First-principles data

r2SCAN+rVV10 gives monoclinic P21/c ZrO2 co-doped with In (6.25%) and Ta (6.25%) on the cation sublattice (zero stress, one Zr28In2Ta2O64 special quasirandom structure (SQS)) a mean BEC of In of 3.71 e, a mean BEC of Zr of 5.30 e, a mean BEC of Ta of 6.33 e and a mean BEC of O of -2.63 e.
r2SCAN+rVV10 predicts that Pca2₁ ZrO2 with 12.5% In on cation sites, compensated by vacancies on 3.12% of O sites (zero stress, one Zr28In4O62 special quasirandom structure (SQS)) has a mean BEC of In of 3.59 e, a mean BEC of Zr of 5.30 e and a mean BEC of O of -2.63 e.
r2SCAN+rVV10 gives polar orthorhombic (Pca21) HfO2 with In on 18.8% of the cation sites and compensating vacancies on 4.69% of the O sites (stress-free, one quasi-random Hf26In6O61 cell) a mean BEC of In of 3.54 e, a mean BEC of Hf of 5.12 e and a mean BEC of O of -2.53 e.
r2SCAN+rVV10 predicts that Pca2₁ ZrO2 with 6.25% In on cation sites, compensated by vacancies on 1.56% of O sites (zero stress, one Zr30In2O63 special quasirandom structure (SQS)) has a mean BEC of In of 3.66 e, a mean BEC of Zr of 5.34 e and a mean BEC of O of -2.66 e.
r2SCAN+rVV10 predicts that polar orthorhombic (Pca21) HfO2 with In on 6.25% of the cation sites and compensating vacancies on 1.56% of the O sites (stress-free, one quasi-random Hf30In2O63 cell) has a mean BEC of In of 3.61 e, a mean BEC of Hf of 5.17 e and a mean BEC of O of -2.58 e.
r2SCAN+rVV10 gives HfO2 in the tetragonal P42/nmc structure with In replacing 12.5% of the cations, charge-balanced by vacancies on 3.12% of the O sites (zero stress, one Hf28In4O62 special quasirandom structure (SQS)) (remark: the tetragonal cell is distorted, and is tetragonal only on average; the cell is held, and may deform if free) a mean BEC of In of 3.59 e, a mean BEC of Hf of 5.19 e and a mean BEC of O of -2.58 e.
r2SCAN+rVV10 predicts that Pca2₁ ZrO2 with 6.25% In on cation sites, compensated by vacancies on 1.56% of O sites ((111) growth plane, -2% biaxial strain, disorder represented by a single quasi-random Zr30In2O63 supercell) has a mean BEC of In of 3.66 e, a mean BEC of Zr of 5.34 e and a mean BEC of O of -2.66 e.
r2SCAN+rVV10 predicts that monoclinic (P21/c) Hf0.5Zr0.5O2 with In on 3.12% of the cation sites and Ta on 3.12% of the cation sites (stress-free, one quasi-random Hf15Zr15InTaO64 cell) has a mean BEC of In of 3.68 e, a mean BEC of Hf of 5.19 e, a mean BEC of Zr of 5.25 e, a mean BEC of Ta of 6.23 e and a mean BEC of O of -2.60 e.
r2SCAN+rVV10 predicts that monoclinic (P21/c) HfO2 with In on 6.25% of the cation sites and compensating vacancies on 1.56% of the O sites (clamped to the polar phase's (111) plane at 0% biaxial strain, in its own lowest orientation, one quasi-random Hf30In2O63 cell) (remark: the monoclinic phase is strongly distorted) has a mean BEC of In of 3.49 e, a mean BEC of Hf of 5.17 e and a mean BEC of O of -2.57 e.
r2SCAN+rVV10 predicts that Pca2₁ Hf0.5Zr0.5O2 with 12.5% In on cation sites, compensated by vacancies on 3.12% of O sites (zero stress, one Hf14Zr14In4O62 special quasirandom structure (SQS)) has a mean BEC of In of 3.57 e, a mean BEC of Hf of 5.18 e, a mean BEC of Zr of 5.27 e and a mean BEC of O of -2.59 e.